{"compound": "α-cristobalite SiO2(101) with 4.9 NH2 per nm²", "system": "reaction N-H* + InMe3 → N-InMe2* + CH4 (first ligand exchange), 1.63 nm² cell", "method": "transition-state theory on RPBE//r2SCAN+rVV10", "remark": "r2SCAN+rVV10 missed its lab check on barriers; the surface is metastable, as it has a lower form", "log10 of the rate constant (s⁻¹) for reaction from the adsorbed state at 100 °C": -4.7, "log10 of the rate constant (s⁻¹) for reaction from the adsorbed state at 200 °C": -1.0, "log10 of the rate constant (s⁻¹) for reaction from the adsorbed state at 300 °C": 1.4, "log10 of the rate constant (s⁻¹) for reaction from the adsorbed state at 400 °C": 3.1}
{"compound": "H-covered Si(001)-2×1, with its top three layers of Ge", "system": "reaction H* + H* → H2(g) (recombinative desorption; both atoms leave one Ge atom) with both atoms from the first of two neighbouring top atoms that aren't dimerised (GeH-H and GeH-H), 2.36 nm² cell", "method": "transition-state theory on ωB97M-V//r2SCAN+rVV10 with a CCSD(T) cluster correction", "remark": "r2SCAN+rVV10 missed its lab check on barriers", "log10(k/s⁻¹) at 400 °C": 0.6, "log10(k/s⁻¹) at 600 °C": 3.6, "log10(k/s⁻¹) at 800 °C": 5.5, "log10(k/s⁻¹) at 1000 °C": 6.8}